Relaxed structures from a DFT study of interstitial H near the interface of SiO2 on Si(001) (model 2)

They can include metastable forms and reference structures, such as a clean host or a free molecule. Learned potentials proposed many of the starting structures, and made any amorphous part.

A periodic cell (H7O84Si167, charge -1), relaxed in r2SCAN:
258
Lattice="12.1738 0 0 0 12.1738 0 0.0833 -0.0539 29.9199" pbc="T T T"
H 12.122 8.2 0.092
Si 9.071 6.989 0.247
Si 7.036 10.76 0.529
Si 4.107 5.243 0.632
O 7.837 7.935 0.729
Si 0.934 0.413 0.83
O 8.628 5.588 0.934
H 3.533 1.242 1.086
Si 10.071 3.02 1.093
O 3.833 6.785 1.054
Si 11.163 7.778 1.126
Si 4.918 1.77 1.185
Si 0.03 4.118 1.235
O 2.042 11.427 1.164
Si 10.912 11.653 1.278
O 2.976 9.097 1.896
Si 7.305 8.876 1.969
Si 6.144 0.065 2.197
Si 8.737 4.599 2.231
Si 1.131 2.345 2.305
Si 4.734 3.762 2.348
Si 3.531 7.642 2.409
Si 9.92 1.164 2.49
Si 12.049 6.081 2.486
Si 10.991 9.673 2.494
Si 2.512 10.564 2.468
Si 6.731 4.28 3.524
Si 5.574 8.008 3.511
Si 7.922 0.671 3.632
Si 9.026 9.206 3.643
Si 4.356 11.504 3.612
Si 2.962 3.011 3.674
Si 1.793 6.68 3.718
Si 10.265 5.465 3.834
Si 0.636 10.232 3.848
Si 11.645 1.822 3.884
Si 6.121 6.129 4.894
Si 3.674 1.169 4.974
Si 7.299 2.486 4.987
Si 4.926 9.72 5.02
Si 8.482 11.01 5.029
Si 2.39 4.838 5.054
Si 9.628 7.357 5.055
Si 0.044 12.117 5.141
Si 10.965 3.661 5.168
Si 1.217 8.434 5.181
Si 4.285 5.482 6.312
Si 1.892 0.571 6.424
Si 5.481 1.833 6.351
Si 9.101 3.037 6.429
Si 7.844 6.705 6.408
Si 11.492 7.89 6.44
Si 3.096 9.1 6.413
Si 6.694 10.363 6.409
Si 10.328 11.548 6.412
Si 0.613 4.274 6.491
Si 6.085 0.014 7.742
Si 4.873 3.66 7.72
Si 9.728 1.198 7.77
Si 1.243 2.402 7.778
Si 8.488 4.875 7.769
Si 12.134 6.091 7.823
Si 3.672 7.272 7.75
Si 7.267 8.532 7.772
Si 10.926 9.731 7.787
Si 2.474 10.925 7.781
Si 7.91 0.583 9.117
Si 11.575 1.78 9.124
Si 3.06 3.039 9.121
Si 6.677 4.248 9.131
Si 1.824 6.716 9.126
Si 5.454 7.916 9.138
Si 9.096 9.118 9.129
Si 0.61 10.334 9.118
Si 4.284 11.573 9.127
Si 10.308 5.461 9.158
Si 3.658 1.203 10.497
Si 7.276 2.387 10.473
Si 10.931 3.599 10.469
Si 2.43 4.875 10.462
Si 6.086 6.097 10.482
Si 9.712 7.315 10.495
Si 1.214 8.536 10.511
Si 4.857 9.754 10.496
Si 8.512 10.943 10.496
Si 12.183 12.133 10.515
Si 9.105 2.957 11.819
Si 0.589 4.247 11.791
Si 4.26 5.482 11.823
Si 6.681 10.362 11.848
Si 1.849 0.561 11.877
Si 5.472 1.788 11.874
Si 7.897 6.726 11.859
Si 11.532 7.937 11.856
Si 3.031 9.184 11.873
Si 10.35 11.498 11.873
Si 1.237 2.435 13.137
Si 8.485 4.819 13.1
Si 12.108 6.067 13.13
Si 3.672 7.333 13.149
Si 9.697 1.128 13.212
Si 4.887 3.654 13.18
Si 7.334 8.595 13.228
Si 10.964 9.717 13.328
Si 6.014 12.118 13.269
Si 2.417 10.941 13.357
Si 11.59 1.78 14.445
Si 1.782 6.732 14.383
Si 3.065 3.033 14.502
Si 6.723 4.258 14.533
Si 10.259 5.422 14.468
Si 5.499 7.957 14.522
Si 7.853 0.504 14.595
Si 9.119 9.157 14.71
Si 0.584 10.34 14.771
Si 4.249 11.497 14.765
Si 2.524 4.974 15.693
Si 7.374 2.424 15.847
Si 10.963 3.586 15.763
Si 6.332 6.194 15.821
Si 9.386 7.104 15.88
Si 12.133 0.135 16.022
Si 3.64 1.283 15.972
Si 1.136 8.34 15.976
Si 4.841 9.563 16.135
Si 8.469 10.975 16.16
O 7.85 6.643 16.435
Si 0.594 4.467 16.953
Si 4.202 6.023 17.032
Si 11.466 7.279 17.143
Si 10.083 0.258 17.248
Si 5.542 1.98 17.207
Si 9.339 2.582 17.152
Si 3.181 8.209 17.301
Si 1.768 0.905 17.36
O 12.103 5.839 17.591
Si 6.736 9.954 17.554
O 5.307 3.334 18.079
H 2.147 11.933 18.225
O 5.973 0.832 18.261
Si 1.431 2.997 18.536
O 11.32 8.064 18.546
O 9.126 3.367 18.587
Si 4.252 4.395 18.704
O 2.927 8.492 18.899
O 2.879 3.587 19.025
Si 5.99 11.594 19.036
O 9.903 10.151 19.184
O 6.22 7.128 19.449
O 8.823 7.842 19.437
Si 7.269 8.381 19.354
Si 10.466 11.651 19.415
Si 10.238 8.632 19.584
O 4.499 11.329 19.623
O 0.451 2.961 19.819
O 12.04 11.7 19.848
O 4.846 4.947 20.096
Si 8.862 3.222 20.188
O 7.029 11.695 20.278
O 7.86 1.977 20.43
Si 2.881 8.3 20.516
Si 5.371 6.377 20.642
H 7.034 9.191 20.571
O 9.613 0.062 20.66
O 2.309 0.054 20.783
O 8.165 4.528 20.816
O 10.263 2.883 20.914
Si 8.087 0.492 21.021
O 4.062 7.284 20.986
O 1.406 7.826 20.974
O 10.976 8.655 21.006
Si 3.607 11.257 20.972
Si 11.84 2.778 21.224
O 3.143 9.733 21.197
Si 0.731 12.127 21.169
O 0.126 1.322 21.764
Si 12.166 7.865 21.786
O 6.331 6.05 21.895
O 11.614 6.368 21.92
O 4.512 11.675 22.228
O 12.215 3.862 22.324
Si 7.441 4.89 22.251
O 0.653 10.985 22.279
H 7.904 0.413 22.47
O 6.716 3.525 22.789
Si 11.885 5.261 23.078
O 0.149 8.644 23.208
O 8.524 5.406 23.297
O 5.119 1.572 23.61
Si 0.084 10.223 23.569
Si 4.661 0.042 23.742
O 1.113 5.754 23.737
O 10.754 10.763 23.816
Si 6.203 2.688 24.078
O 10.779 5.226 24.192
O 3.221 12.017 24.474
O 5.758 11.391 24.579
O 9.71 3.105 24.705
Si 9.231 4.746 24.714
O 8.248 10.603 24.743
O 7.371 1.844 24.836
O 1.036 10.543 24.846
O 5.7 6.323 24.929
O 6.345 8.871 24.929
O 5.335 3.675 25.019
O 3.267 5.349 25.04
Si 9.751 11.089 25.044
H 7.825 4.35 25.185
Si 1.668 5.41 25.192
O 9.671 0.509 25.295
Si 6.763 10.382 25.313
Si 8.892 1.94 25.43
Si 4.782 5.104 25.466
Si 2.449 11.026 25.487
O 1.118 3.935 25.612
O 3.374 9.744 25.843
Si 6.1 7.585 25.86
O 9.424 5.627 26.168
O 1.254 6.595 26.226
O 10.324 10.158 26.239
O 7.411 7.277 26.742
O 0.48 1.545 26.834
O 2.915 2.355 26.833
Si 1.396 2.905 26.824
O 4.87 7.889 26.875
O 6.705 10.55 26.948
O 2.176 11.733 26.913
O 8.783 2.239 27.03
H 3.683 2.853 27.128
O 4.824 5.148 27.089
Si 3.768 8.998 27.234
Si 8.385 6.093 27.283
O 12.04 8.51 27.53
Si 1.111 7.439 27.591
Si 11.143 9.872 27.586
Si 0.927 0.223 27.684
O 7.413 4.891 27.837
O 2.454 8.315 27.88
O 12.022 11.208 27.869
O 5.567 2.946 28.064
Si 5.877 4.545 28.142
O 1.03 3.741 28.151
O 5.541 0.302 28.252
O 4.46 10.042 28.284
Si 5.862 10.873 28.319
O 9.331 0.155 28.501
Si 8.909 1.723 28.527
O 9.183 6.713 28.57
O 0.966 6.328 28.784
O 10.024 9.789 28.786
Si 5.917 1.685 29.019
O 1.277 0.741 29.187
O 7.505 1.777 29.335
Si 1.305 4.811 29.302
O 9.907 2.648 29.409
O 5.501 5.142 29.598
Si 9.412 11.102 29.587
O 2.889 4.692 29.718

A periodic cell (H7O84Si167, net moment 1 μB), relaxed in r2SCAN:
258
Lattice="12.1738 0 0 0 12.1738 0 0.0833 -0.0539 29.9199" pbc="T T T"
H 12.14 8.186 0.056
Si 9.08 6.954 0.201
Si 7.023 10.749 0.535
Si 4.121 5.259 0.674
O 7.866 7.938 0.664
Si 0.949 0.403 0.801
O 8.62 5.579 0.923
H 3.536 1.238 1.133
Si 10.067 3.01 1.08
O 3.892 6.812 1.064
Si 11.178 7.759 1.088
O 2.059 11.425 1.146
Si 4.922 1.767 1.226
Si 0.031 4.099 1.218
Si 10.918 11.642 1.246
Si 7.329 8.848 1.939
O 3.005 9.11 1.891
Si 6.158 0.058 2.214
Si 8.748 4.596 2.228
Si 1.147 2.335 2.286
Si 4.75 3.767 2.374
Si 3.559 7.66 2.42
Si 9.937 1.151 2.473
Si 12.069 6.072 2.462
Si 11.009 9.66 2.462
Si 2.528 10.572 2.461
Si 6.754 4.282 3.534
Si 5.606 8.011 3.513
Si 7.947 0.666 3.631
Si 9.047 9.196 3.62
Si 4.367 11.507 3.621
Si 2.967 3.012 3.678
Si 1.811 6.686 3.704
Si 10.287 5.463 3.82
Si 0.649 10.23 3.831
Si 11.663 1.815 3.868
Si 6.15 6.137 4.899
Si 3.692 1.175 4.98
Si 7.328 2.485 4.986
Si 2.41 4.849 5.049
Si 9.657 7.357 5.045
Si 4.958 9.727 5.022
Si 8.509 11.002 5.02
Si 0.064 12.115 5.133
Si 10.99 3.66 5.155
Si 1.24 8.44 5.173
Si 5.509 1.839 6.349
Si 4.311 5.491 6.307
Si 1.91 0.576 6.424
Si 9.129 3.041 6.425
Si 7.877 6.715 6.409
Si 11.519 7.896 6.437
Si 3.123 9.108 6.41
Si 6.723 10.374 6.412
Si 10.351 11.55 6.41
Si 0.635 4.284 6.482
Si 6.116 0.028 7.749
Si 4.912 3.671 7.711
Si 3.704 7.283 7.748
Si 9.752 1.204 7.77
Si 1.269 2.418 7.773
Si 8.524 4.883 7.766
Si 12.164 6.099 7.822
Si 7.3 8.544 7.774
Si 10.956 9.737 7.787
Si 2.509 10.937 7.785
Si 7.936 0.599 9.131
Si 11.598 1.808 9.117
Si 3.101 3.05 9.105
Si 6.714 4.261 9.129
Si 1.861 6.723 9.123
Si 5.488 7.928 9.139
Si 9.125 9.136 9.136
Si 0.643 10.346 9.116
Si 4.318 11.59 9.14
Si 10.339 5.476 9.16
Si 0.046 -0.01 10.492
Si 3.7 1.237 10.507
Si 7.313 2.412 10.487
Si 10.958 3.622 10.483
Si 2.488 4.88 10.45
Si 6.129 6.109 10.482
Si 9.742 7.33 10.496
Si 1.252 8.545 10.505
Si 4.898 9.766 10.504
Si 8.543 10.959 10.512
Si 0.649 4.256 11.77
Si 4.312 5.487 11.827
Si 11.565 7.958 11.844
Si 1.877 0.591 11.862
Si 5.513 1.827 11.9
Si 9.126 3.003 11.852
Si 7.933 6.737 11.869
Si 3.07 9.189 11.873
Si 6.717 10.364 11.877
Si 10.395 11.556 11.858
Si 1.269 2.453 13.144
Si 12.165 6.076 13.09
Si 3.73 7.336 13.148
Si 9.741 1.174 13.228
Si 4.954 3.699 13.235
Si 8.499 4.86 13.16
Si 7.374 8.582 13.258
Si 11.02 9.773 13.285
Si 2.453 10.971 13.324
Si 6.054 12.142 13.274
Si 10.342 5.419 14.444
Si 1.823 6.754 14.357
Si 11.621 1.84 14.487
Si 3.105 3.037 14.503
Si 7.893 0.54 14.6
Si 5.54 7.94 14.562
Si 6.765 4.33 14.661
Si 9.195 9.212 14.666
Si 0.631 10.393 14.743
Si 4.27 11.517 14.744
Si 2.428 4.945 15.662
Si 9.876 7.258 15.743
Si 10.954 3.623 15.845
Si 7.391 2.431 15.9
Si 1.321 8.436 15.928
Si 12.165 0.164 16.028
Si 3.664 1.281 15.974
Si 6.091 6.18 16.024
Si 4.891 9.601 16.104
Si 8.519 10.994 16.134
Si 0.58 4.521 17.015
Si 3.99 5.979 17.048
Si 11.745 7.418 17.089
Si 5.555 1.933 17.236
Si 9.34 2.574 17.225
O 7.176 6.67 17.206
Si 10.119 0.247 17.263
Si 3.262 8.271 17.297
Si 1.792 0.941 17.363
Si 6.791 9.939 17.489
O 0.073 5.962 17.66
O 5.26 3.272 18.116
O 6.017 0.761 18.265
H 2.159 11.988 18.256
Si 7.313 7.766 18.426
O 11.375 8.299 18.396
Si 1.442 3.022 18.562
O 9.118 3.319 18.694
Si 4.238 4.377 18.722
O 2.987 8.581 18.891
Si 6.038 11.516 19.043
O 2.867 3.601 19.144
O 8.825 7.71 19.074
O 9.747 10.123 19.259
Si 10.16 8.581 19.412
Si 10.439 11.581 19.417
O 6.247 7.328 19.587
O 4.537 11.272 19.622
O 0.417 2.915 19.816
O 12.018 11.559 19.851
O 4.961 4.986 20.032
Si 8.866 3.167 20.291
O 7.067 11.613 20.296
Si 2.893 8.32 20.49
O 7.848 1.938 20.553
Si 5.387 6.426 20.638
O 9.64 0.074 20.663
O 2.302 -0.037 20.761
O 1.37 7.915 20.87
O 10.819 8.412 20.87
O 10.272 2.862 21.027
O 8.198 4.474 20.983
O 4.01 7.231 20.965
Si 3.639 11.224 20.964
Si 8.104 0.42 21.056
Si 0.727 12.019 21.145
Si 11.86 2.69 21.232
O 3.217 9.698 21.258
Si 12.114 7.808 21.634
O 0.131 1.222 21.737
O 11.766 6.237 21.742
H 7.514 9.354 21.728
O 6.297 6.027 21.929
H 7.61 8.794 22.208
O 4.537 11.73 22.201
Si 7.299 4.797 22.309
O 0.644 10.897 22.277
O 0.127 3.74 22.364
H 7.929 0.285 22.503
O 6.525 3.436 22.761
Si 12.019 5.211 22.949
O 12.162 8.554 23.086
Si 12.183 10.119 23.522
O 8.222 5.221 23.58
O 1.148 5.745 23.719
Si 4.568 -0.007 23.753
O 4.933 1.562 23.765
O 10.695 10.714 23.776
O 10.799 5.287 23.99
Si 6.082 2.633 24.1
O 3.106 11.864 24.381
Si 9.411 4.782 24.599
O 5.685 11.379 24.602
O 9.531 3.167 24.712
O 7.315 1.841 24.811
O 0.957 10.36 24.824
O 8.188 10.633 24.763
O 3.23 5.209 25.036
O 5.607 6.337 24.969
O 6.309 8.866 24.952
Si 9.712 11.082 25.009
O 5.47 3.721 25.117
O 9.654 0.527 25.205
Si 1.644 5.389 25.198
Si 6.707 10.384 25.336
Si 8.82 1.903 25.423
Si 2.357 10.912 25.447
Si 4.738 5.087 25.519
O 0.968 3.967 25.63
Si 6.045 7.591 25.89
O 3.315 9.675 25.862
O 9.2 5.452 26.062
O 1.265 6.62 26.185
O 10.292 10.172 26.214
O 2.909 2.409 26.554
O 7.383 7.245 26.725
O 0.441 1.546 26.822
Si 1.382 2.89 26.777
O 2.098 11.705 26.828
O 4.858 7.899 26.945
O 8.761 2.216 27.007
O 6.651 10.543 26.967
H 3.632 2.639 27.148
O 4.727 5.16 27.135
Si 8.284 6.02 27.27
Si 3.724 8.988 27.279
O 12.004 8.495 27.491
Si 1.081 7.426 27.581
Si 11.108 9.864 27.564
Si 0.891 0.207 27.654
O 7.31 4.81 27.759
O 2.414 8.293 27.922
O 11.979 11.203 27.854
O 5.433 2.917 28.084
O 1.178 3.671 28.162
Si 5.777 4.508 28.16
O 5.493 0.295 28.268
O 4.4 10.059 28.305
Si 5.819 10.867 28.349
O 9.283 0.148 28.489
Si 8.875 1.716 28.524
O 9.161 6.588 28.514
O 0.914 6.267 28.719
O 9.985 9.775 28.754
Si 5.863 1.673 29.044
O 1.298 0.708 29.145
O 7.458 1.814 29.291
Si 1.322 4.786 29.3
O 9.877 2.647 29.388
O 5.508 5.125 29.62
Si 9.388 11.09 29.578
O 2.891 4.743 29.762

A periodic cell (H7O84Si167, charge +1), relaxed in HSE06:
258
Lattice="12.1738 0 0 0 12.1738 0 0.0833 -0.0539 29.9199" pbc="T T T"
H 12.116 8.166 0.077
Si 9.056 6.946 0.229
Si 7.023 10.746 0.549
Si 4.116 5.261 0.692
O 7.846 7.929 0.698
Si 0.944 0.397 0.821
O 8.608 5.576 0.958
Si 10.055 3.008 1.099
O 3.91 6.81 1.101
Si 11.154 7.751 1.111
H 3.533 1.231 1.187
Si 0.015 4.099 1.237
O 2.055 11.428 1.179
Si 4.921 1.759 1.25
Si 10.918 11.637 1.272
O 2.998 9.105 1.921
Si 7.318 8.852 1.96
Si 6.161 0.052 2.23
Si 1.137 2.335 2.295
Si 8.743 4.59 2.254
Si 4.749 3.764 2.387
Si 3.556 7.66 2.444
Si 9.934 1.148 2.492
Si 12.053 6.069 2.483
Si 11.002 9.653 2.484
Si 2.524 10.568 2.482
Si 5.601 8.017 3.534
Si 7.943 0.664 3.647
Si 6.747 4.277 3.552
Si 9.039 9.197 3.636
Si 4.367 11.504 3.633
Si 2.961 3.009 3.682
Si 1.8 6.682 3.717
Si 10.279 5.46 3.841
Si 0.642 10.225 3.846
Si 11.659 1.815 3.878
Si 6.145 6.135 4.908
Si 3.687 1.174 4.983
Si 7.32 2.482 4.999
Si 4.952 9.728 5.038
Si 8.503 11.003 5.031
Si 2.402 4.842 5.055
Si 9.648 7.358 5.055
Si 0.057 12.113 5.139
Si 10.986 3.656 5.165
Si 1.234 8.435 5.184
Si 4.304 5.488 6.308
Si 1.903 0.575 6.425
Si 5.498 1.838 6.355
Si 9.124 3.037 6.43
Si 7.869 6.714 6.415
Si 11.51 7.894 6.441
Si 3.115 9.107 6.416
Si 6.718 10.375 6.42
Si 10.346 11.549 6.414
Si 0.629 4.278 6.49
Si 4.9 3.672 7.713
Si 3.698 7.279 7.745
Si 6.108 0.028 7.75
Si 9.746 1.202 7.771
Si 1.261 2.411 7.777
Si 8.518 4.88 7.764
Si 12.158 6.096 7.82
Si 7.292 8.543 7.774
Si 10.95 9.737 7.786
Si 2.5 10.937 7.783
Si 7.93 0.598 9.126
Si 11.588 1.8 9.12
Si 3.087 3.05 9.108
Si 6.708 4.256 9.12
Si 1.853 6.721 9.117
Si 5.479 7.928 9.133
Si 9.118 9.137 9.13
Si 0.634 10.346 9.111
Si 4.308 11.593 9.135
Si 10.334 5.471 9.153
Si 3.692 1.237 10.501
Si 7.302 2.408 10.477
Si 10.948 3.618 10.476
Si 2.473 4.884 10.451
Si 6.12 6.104 10.464
Si 9.736 7.328 10.48
Si 1.251 8.546 10.491
Si 4.886 9.767 10.49
Si 8.533 10.957 10.503
Si 0.039 12.153 10.497
Si 9.119 2.988 11.836
Si 0.631 4.248 11.771
Si 4.309 5.481 11.811
Si 7.927 6.736 11.844
Si 11.559 7.958 11.823
Si 1.871 0.594 11.855
Si 5.506 1.825 11.89
Si 3.061 9.194 11.86
Si 6.702 10.373 11.857
Si 10.376 11.551 11.858
Si 1.265 2.453 13.141
Si 8.473 4.85 13.121
Si 12.175 6.097 13.081
Si 3.735 7.338 13.114
Si 9.733 1.171 13.226
Si 4.947 3.695 13.218
Si 7.349 8.579 13.216
Si 11.041 9.759 13.278
Si 2.453 10.977 13.308
Si 6.044 12.143 13.265
Si 1.845 6.75 14.336
Si 10.319 5.359 14.419
Si 11.617 1.837 14.476
Si 3.104 3.037 14.492
Si 5.529 7.948 14.536
Si 7.885 0.541 14.586
Si 6.76 4.319 14.638
Si 9.138 9.26 14.635
Si 0.636 10.413 14.734
Si 4.262 11.523 14.733
Si 10.042 7.329 15.55
Si 2.458 4.956 15.652
Si 7.394 2.429 15.887
Si 10.974 3.61 15.859
Si 1.365 8.451 15.874
Si 12.166 0.176 16.026
Si 3.661 1.285 15.964
Si 6.131 6.196 15.976
Si 4.893 9.608 16.079
Si 8.506 11.019 16.144
Si 0.608 4.531 17.002
Si 4.04 5.984 17.031
O 7.302 6.729 17.069
Si 11.812 7.435 17.066
Si 5.557 1.929 17.22
Si 9.336 2.57 17.22
Si 10.125 0.251 17.261
Si 3.285 8.261 17.285
Si 1.791 0.959 17.358
Si 6.781 9.943 17.48
O 0.074 5.974 17.631
O 5.273 3.274 18.087
O 6.014 0.749 18.235
O 11.388 8.348 18.313
H 2.155 12.011 18.256
Si 7.36 7.763 18.361
Si 1.455 3.04 18.561
O 9.107 3.313 18.68
Si 4.262 4.375 18.708
O 2.984 8.567 18.865
O 8.88 7.715 18.979
Si 6.038 11.523 19.043
O 2.888 3.611 19.112
O 9.776 10.126 19.251
Si 10.197 8.589 19.372
Si 10.452 11.589 19.421
O 6.306 7.255 19.492
O 4.547 11.28 19.627
O 0.446 2.966 19.818
O 12.029 11.588 19.837
O 4.976 4.978 20.017
Si 8.881 3.16 20.284
O 7.084 11.617 20.273
O 7.866 1.933 20.548
Si 2.921 8.31 20.47
Si 5.437 6.415 20.597
O 9.645 0.068 20.657
O 10.876 8.374 20.803
O 2.312 12.13 20.751
O 4.081 7.254 20.907
O 1.413 7.873 20.863
O 10.297 2.851 20.984
O 8.227 4.464 20.984
Si 3.646 11.22 20.969
Si 8.111 0.417 21.053
Si 0.739 12.035 21.138
Si 11.88 2.713 21.227
O 3.221 9.691 21.23
Si 12.15 7.795 21.622
O 0.165 1.249 21.713
O 11.781 6.237 21.761
H 7.515 9.305 21.758
O 6.345 6.034 21.887
H 7.565 8.729 22.227
O 4.532 11.71 22.213
Si 7.323 4.795 22.305
O 0.626 10.924 22.268
O 0.11 3.75 22.376
H 7.928 0.27 22.495
O 6.527 3.449 22.75
Si 12.016 5.217 22.976
O 12.175 8.576 23.047
Si 12.188 10.132 23.516
O 8.234 5.214 23.58
O 4.959 1.552 23.742
O 1.143 5.74 23.746
Si 4.584 -0.012 23.762
O 10.699 10.707 23.792
O 10.793 5.298 24.008
Si 6.085 2.642 24.09
O 3.129 11.871 24.403
Si 9.409 4.789 24.621
O 5.705 11.373 24.599
O 9.54 3.179 24.747
O 7.324 1.87 24.806
O 0.978 10.365 24.8
O 8.197 10.622 24.79
O 5.599 6.338 24.972
O 6.314 8.863 24.974
Si 9.717 11.083 25.025
O 5.447 3.723 25.091
O 3.22 5.22 25.058
O 9.646 0.53 25.196
Si 1.637 5.391 25.228
Si 8.822 1.908 25.435
Si 6.712 10.379 25.354
Si 4.731 5.088 25.519
Si 2.359 10.922 25.454
O 0.964 3.972 25.663
Si 6.032 7.587 25.903
O 3.305 9.687 25.887
O 9.182 5.466 26.076
O 1.249 6.622 26.207
O 10.307 10.191 26.233
O 2.89 2.402 26.581
Si 1.371 2.894 26.808
O 7.359 7.233 26.75
O 2.072 11.718 26.824
O 0.426 1.557 26.864
O 4.838 7.893 26.943
O 8.756 2.193 27.021
O 6.64 10.551 26.98
O 4.736 5.147 27.133
H 3.616 2.63 27.167
Si 8.266 6.017 27.293
Si 3.716 8.985 27.294
O 12 8.503 27.514
Si 1.071 7.43 27.599
Si 11.108 9.872 27.587
Si 0.883 0.211 27.676
O 7.303 4.799 27.779
O 2.407 8.291 27.935
O 11.979 11.204 27.887
O 5.418 2.909 28.107
O 1.182 3.68 28.19
Si 5.77 4.497 28.171
O 5.47 0.284 28.298
O 4.404 10.039 28.326
Si 5.81 10.862 28.364
O 9.287 0.151 28.528
Si 8.863 1.711 28.544
O 9.134 6.582 28.543
O 0.903 6.275 28.74
O 9.983 9.781 28.772
Si 5.847 1.663 29.06
O 1.299 0.697 29.168
O 7.441 1.796 29.298
Si 1.309 4.798 29.323
O 9.848 2.651 29.415
O 5.486 5.118 29.625
Si 9.389 11.088 29.602
O 2.866 4.762 29.812
